First-principles data

When an O atom (bonded to 1 In and 3 Zn; 3.08 Å from the defect) at interstitial H (charge -1; as a hydroxyl; nearest metals Zn at 2.5 Å, Zn at 2.5 Å, Zn at 2.7 Å, In at 2.9 Å and Zn at 3.1 Å) in amorphous In-Zn oxide (In:Zn = 1:2) is calculated with LAK on r²SCAN geometries (remark: such values missed their lab check; a learned potential made the glass; it may ionize in a larger cell; metals trap two of the electrons, and in HSE06 such forms are almost never as stable as charge +1; includes a lasting rearrangement of the glass), the C_Q (e²qQ/h) of ¹⁷O is 2.80 MHz.
When a single Cu adatom on clean MgO(100) is calculated with r²SCAN+rVV10 (remark: this method missed its lab check on barriers), the hopping barrier along the easiest diffusion direction is 0.578 eV.
We ran CCSD(T)//ωB97X-D3(BJ) on gas-phase negative ion formation via e⁻ + SiH2I2 → SiH2I⁻ + I (remark: not checked against measurements) and found that its thermochemical onset at 0 K is 0.82 eV.
When the Al vacancy at the antiphase boundary on (110) in nickel monoaluminide (NiAl) in Pm-3m, no. 221 (1/2[1-11] shift, after a sideways translation away from the ideal geometry) is calculated with r²SCAN, the relaxation volume Ω_rel in the bulk-like region distant from the fault is -5.4 Å3.
We ran DD-r²SCAN on V_{O}–H_{i} in IGZO (InGaZnO4) in P2/m, no. 10 (cation-ordered model, O sublattice site surrounded by 3 In + 1 Zn at 2.12 Å on average, spin moment 1 μB at charge +2 and 0 μB at charge +1, higher-energy local minimum at charge +1) (remark: one charge is never the lowest (negative U); the pair isn't bound at some charges; one vibration describes it poorly; such values missed their lab check) and found that its Huang–Rhys factor in charge state +2, starting from the geometry of charge state +1 is 60, its effective phonon energy ħΩ in charge state +2, along the +2/+1 configuration coordinate is 20 meV, its Huang–Rhys factor in charge state +1, starting from the geometry of charge state +2 is 41, its effective phonon energy ħΩ in charge state +1, along the +2/+1 configuration coordinate is 18 meV and its spectral width of the emission at T = 0 K (h⁺ capture, initial q = +1) is 0.42 eV.
When Ga_{Sn} in romarchite (tin monoxide) is calculated with r²SCAN+rVV10, the QTAIM charge of the Ga atom with the defect in the -1 charge state is 0.79 e.
We ran r²SCAN-D4//ωB97X-D3(BJ) on dissociative electron ionisation of an isolated MoO2S molecule into MoOS⁺, atomic oxygen and 2 outgoing electrons (remark: not checked against measurements) and found that its thermochemical onset at 0 K is 14.36 eV.
We ran ωB97M-V/SMD//B3LYP-D4 with no outer waters on the aqueous conversion of [CoF2(OH)(H2O)3] (octahedral, singlet) to [CoF2(OH)(H2O)3] (octahedral, quintet) (remark: not checked against measurements; a closed shell was kept, though an open one is lower) and found that its ΔG° at 25 °C is -4.2 kJ/mol.